Simulation summary

The initial uptake of bis(tert-butylimido)bis(dimethylamido)molybdenum with no inhibitor on bare Cu(111) surface relative to amorphous SiO2 with 4.1 OH nm⁻² (gas-phase precursor at a pressure of 10 Pa) was studied in transition-state theory on optB88-vdW//r²SCAN+rVV10 (no better than guessing on published processes) (remark: r2SCAN+rVV10 missed its lab check on sticking probabilities; first steps on ideal surfaces, not a film's selectivity; one patch of a glass that a learned potential made; the limits are for a further step that takes 1 s or no time; the slab has a lower form; this approach missed its lab check on selectivity; uptake on SiO2 may be too high), where its lower limit of log10 of the uptake rate on Cu(111) over that on SiO2 (250 °C) equals -4.0, its lower limit of log10 of the uptake rate on Cu(111) over that on SiO2 (350 °C) equals -6.1, its upper limit of log10 of the uptake rate on Cu(111) over that on SiO2 (250 °C) equals -3.0 and its upper limit of log10 of the uptake rate on Cu(111) over that on SiO2 (350 °C) equals -3.9.